Computed values

| compound | space group | theory | result |
|---|---|---|---|
| Ru1 Ti1 V2 | Immm | r2SCAN | interband ε2 (3 eV) 25; interband ε2 (5 eV) 12 |
| Al1 Ir2 Sr2 | C2/c | r2SCAN | interband ε2 (0.5 eV) 30; interband ε2 (0.75 eV) 24; interband ε2 (1 eV) 22; interband ε2 (1.25 eV) 17; interband ε2 (1.5 eV) 17; interband ε2 (2 eV) 15 |
| Mg1 Sb2 Zr6 | P-62m | r2SCAN | interband ε2 (0.5 eV) 32; interband ε2 (0.75 eV) 26; interband ε2 (1 eV) 33; interband ε2 (1.25 eV) 32; interband ε2 (1.5 eV) 29; interband ε2 (2 eV) 19 |
| Ba2 Bi3 Zn1 | Pmm2 | r2SCAN+rVV10 | interband ε2 (0.5 eV) 8.8; interband ε2 (0.75 eV) 12; interband ε2 (1 eV) 18; interband ε2 (1.25 eV) 16; interband ε2 (1.5 eV) 19; interband ε2 (2 eV) 14 |
| SrPd3Al5 | Cmcm | r2SCAN | interband ε2 (0.5 eV) 88; interband ε2 (0.75 eV) 52; interband ε2 (1 eV) 34; interband ε2 (1.25 eV) 29; interband ε2 (1.5 eV) 21; interband ε2 (2 eV) 9.9 |
| Ni3Cu3Zn2B | P-62m | r2SCAN | interband ε2 (0.5 eV) 56; interband ε2 (0.75 eV) 18; interband ε2 (1 eV) 15; interband ε2 (1.25 eV) 15; interband ε2 (1.5 eV) 18; interband ε2 (2 eV) 26 |
| Al2 Au1 Cu2 Pt1 Sc2 | P-4m2 | r2SCAN | interband ε2 (0.5 eV) 32; interband ε2 (0.75 eV) 11; interband ε2 (1 eV) 28; interband ε2 (1.25 eV) 39; interband ε2 (1.5 eV) 26; interband ε2 (2 eV) 11 |
| Mn2 Ni4 Zn3 | P-3m1 | r2SCAN | interband ε2 (3 eV) 13; interband ε2 (5 eV) 5.9 |
| In3 La1 Zn1 | I-4m2 | r2SCAN | interband ε2 (3 eV) 15; interband ε2 (5 eV) 5.7 |
| As1 S1 Sn2 | R-3m | r2SCAN | interband ε2 (0.5 eV) 14; interband ε2 (0.75 eV) 3.0; interband ε2 (1 eV) 1.3; interband ε2 (1.25 eV) 2.4; interband ε2 (1.5 eV) 5.5; interband ε2 (2 eV) 56 |
| palladium ditelluride (PdTe2) | Cmc21 | r2SCAN+rVV10 | interband ε2 (3 eV) 7.5; interband ε2 (5 eV) 2.8 |
| Ca2 P4 Pd3 | I4/mmm | r2SCAN | interband ε2 (3 eV) 4.7; interband ε2 (5 eV) 6.3 |
| La2Pd4GaGe3 | P-4m2 | r2SCAN | interband ε2 (3 eV) 6.9; interband ε2 (5 eV) 7.8 |
| Ag2 Ga8 Pd3 | P2/m | r2SCAN | interband ε2 (3 eV) 11; interband ε2 (5 eV) 5.4 |
| Au2 La1 Sc1 | P4/mmm | r2SCAN | interband ε2 (0.5 eV) 53; interband ε2 (0.75 eV) 46; interband ε2 (1 eV) 32; interband ε2 (1.25 eV) 21; interband ε2 (1.5 eV) 16; interband ε2 (2 eV) 14 |
| Au1 Cu4 Zn1 | P6/mmm | r2SCAN | interband ε2 (0.5 eV) 46; interband ε2 (0.75 eV) 27; interband ε2 (1 eV) 14; interband ε2 (1.25 eV) 10; interband ε2 (1.5 eV) 9.5; interband ε2 (2 eV) 6.4 |